DFT results

Compound; Space group; Case; Method; Surface formation energy [J/m²]
Hf₃Se(130) surface; Cmcm, orthorhombic; -; r2SCAN+rVV10; 1.7
Ag5Ga2; C2/c; (11-3) surface; DFT (r2SCAN); 0.9